DFT results

Compound; Symmetry; Method; Average volume per atom [Å^3/atom]
mercury bismuth antimonide HgBiSb; P3m1, No. 156; HSE06; 32.1
barium tantalum fluoride BaTa2F6; P-31m, No. 162; PBEsol; 14.7